{"formula": "MnFeC2O6", "sg": "No. 148", "case": "Ga on the C site (GaC), 1 in 8", "xc": "GGA-PBEsol", "remark": "not the ground state; doubtful: differences from other cells or methods may come from unequal k-meshes, smearings or other settings", "largest spin moment on one atom [μB]": 4.035}